Computed values

crystal  space group  system  functional  remark  result
sodium copper tin chloride (Na2CuSnCl6)  R3, no. 146  -  LDA  -  D(E) averaged from about 0.2 eV below to about 0.2 eV above EF 0.208 states/eV per atom
Ba-Bi compound BaBi  P-6m2, no. 187  -  MVS  -  mh* (harmonic average over directions) 0.630 m_e
Ti-Hf-Sn compound Ti2HfSn  Cmcm, no. 63  -  r2SCAN+SOC  -  computed bandgap energy 0.00 eV
CdGaSbTe  R3m, no. 160  -  MVS  -  mh* (harmonic average over directions) 0.200 m_e
Mg-Pt-Co compound MgPt2Co  C2/m, no. 12  -  r2SCAN+rVV10  -  average volume per atom 14.2 Å3/atom
Mo-Ni compound MoNi3  Pmmm, no. 47  -  SG4  -  computed bandgap energy 0.00 eV
MnInNO  Pmc21  on the lattice of MgInNO  r²SCAN  without LO-TO splitting  highest phonon wavenumber at q = 0 (without LO–TO splitting) 572 cm-1
molybdenum mononitride  P63/mmc, no. 194  -  SevenNet-0 (machine-learned potential)  without LO-TO splitting  highest phonon wavenumber at q = 0 (without LO–TO splitting) 516 cm-1
Sn3SbO4F3  R3  -  SevenNet-l3i5 (machine-learned potential)  -  B0 12 GPa
strontium calcium nickel silicide (Sr2CaNi3Si6)  C2/m, no. 12  -  HSE06  -  lowest zone-center optical phonon frequency (negative if imaginary) 96.32 cm-1
Ni-Cu-Al compound NiCu2Al  I4/mmm, no. 139  -  GGA-PBEsol  -  B0 169 GPa
Sr-Cu-Al compound SrCu2Al  R-3m, no. 166  -  HSE06  -  formation energy from the elements -0.24 eV per atom
BaSiN2  I-42d, no. 122  +0.8% biaxial strain parallel to (110)  GGA-PBEsol  -  lowest zone-center optical phonon frequency (negative if imaginary) 72.15 cm-1; mean electronic dielectric constant ε∞ 6.192; long-wavelength refractive index n∞ averaged over polarisation directions 2.488
Y-Pd-Al compound YPd2Al  P63/mmc, no. 194  pressure: 12 GPa  optB86b-vdW  -  D(E) averaged from about 0.2 eV below to about 0.2 eV above EF 0.525 states/eV per atom
silver copper nickel oxide (AgCuNi2O4)  P-6m2, no. 187  -  HSE03  -  D(E) averaged from about 0.2 eV below to about 0.2 eV above EF 0.305 states/eV per atom; spin polarization around the Fermi energy 100 %; maximum local spin moment 1.309 μ_B
Sc-In-Al compound Sc3In2Al  P4/mmm, no. 123  -  rMS-RPBEl  -  average volume per atom 21.7 Å3/atom